| crystal | symmetry | theory | calculated bandgap energy [eV] |
|---|---|---|---|
| tetragonal NaGaI4 | I-4 | HSE06 | 4.07 |
| rhombohedral AgCuIn2S4 | R3m | r2SCAN | 0.26 |